Computed values

With DFT (r2SCAN), we obtain for Mg5 Pb1 Pd5 Rh1 [Pmmm] a density of 8.21 g/cc, an energy above the convex hull of competing phases of 40 meV per atom, an atomisation energy per atom of 3.70 eV per atom and an electronic DOS g(EF) of 0.37 per eV per atom. Calculations on Mg3Te2I2 [P-3m1] with DFT (r2SCAN) yield a density of 4.52 g/cc, an energy above the convex hull of competing phases of 37 meV per atom and an atomisation energy per atom of 2.83 eV per atom. Calculations on Ge1 Ir2 O6 [Pmma] with DFT (r2SCAN) yield a density of 9.95 g/cc, an energy above the convex hull of competing phases of 44 meV per atom, an atomisation energy per atom of 5.10 eV per atom and an electronic DOS g(EF) of 0.33 per eV per atom. Calculations on CrCo4GeB2 [I4/mcm] with DFT (r2SCAN) yield a density of 7.95 g/cc, an atomisation energy per atom of 4.94 eV per atom and an electronic DOS g(EF) of 0.359 per eV per atom. With r2SCAN+rVV10, we obtain for Ga2 Ge6 Sc3 Te1 Zr6 [Pnma] a density of 6.59 g/cc, an energy above the convex hull of competing phases of 86 meV per atom, an atomisation energy per atom of 5.41 eV per atom and an electronic DOS g(EF) of 0.41 per eV per atom. With r2SCAN+rVV10, we obtain for Zr5Pb3 [P63/mcm] a density of 9.58 g/cc, an atomisation energy per atom of 5.30 eV per atom and an electronic DOS g(EF) of 0.544 per eV per atom. With r2SCAN+rVV10, we obtain for β-yttrium fluorosulfide a density of 3.96 g/cc, an energy above the convex hull of competing phases of 69 meV per atom and an atomisation energy per atom of 6.10 eV per atom. Experimentally, it has a density of 3.97 g/cm³ (hexagonal β, X-ray density). Calculations on Sr2CO4 [Pnma] with r2SCAN+rVV10 yield a density of 5.02 g/cc, an energy above the convex hull of competing phases of 38 meV per atom and an atomisation energy per atom of 5.89 eV per atom. Calculations on copper(I) vanadate [C2/c] with r2SCAN+U yield a density of 5.53 g/cc and an energy above the convex hull of competing phases of 36 meV per atom. Calculations on CuAlCOCl4 [P-1] with r2SCAN+rVV10 yield a density of 2.39 g/cc, an energy above the convex hull of competing phases of 134 meV per atom and an atomisation energy per atom of 4.23 eV per atom. With DFT (PBEsol), we obtain for zirconium nitride [P6₃/mmc] a density of 7.41 g/cc, an energy above the convex hull of competing phases of -100 meV per atom and an electronic DOS g(EF) of 0.13 per eV per atom. Experiment gives ZrN (NaCl type, Fm-3m) a density of 7.349 g/cm³ (X-ray density). With DFT (r2SCAN), we obtain for Na2 O10 Sr4 [P2₁/c] a density of 4.06 g/cc, an energy above the convex hull of competing phases of 13 meV per atom and an atomisation energy per atom of 4.22 eV per atom. With DFT (r2SCAN), we obtain for O2 P6 Sr11 [Ibam] a density of 3.69 g/cc, an energy above the convex hull of competing phases of 48 meV per atom and an atomisation energy per atom of 4.00 eV per atom. With DFT (r2SCAN), we obtain for Cs1 La3 Sn1 Te3 [P2₁/m] a density of 5.50 g/cc, an energy above the convex hull of competing phases of 14 meV per atom and an atomisation energy per atom of 4.41 eV per atom. With optB88-vdW, we obtain for 3R-tantalum disulfide a density of 6.84 g/cc, an energy above the convex hull of competing phases of -11 meV per atom and an electronic DOS g(EF) of 0.83 per eV per atom. In the lab, TaS2 (2s, P63/mmc) shows a density of 6.93 g/cm³ (x-ray). With hybrid DFT (HSE06), we obtain for Bi1 O12 Tb7 [Pcca] a density of 8.16 g/cc and an energy above the convex hull of competing phases of 20 meV per atom.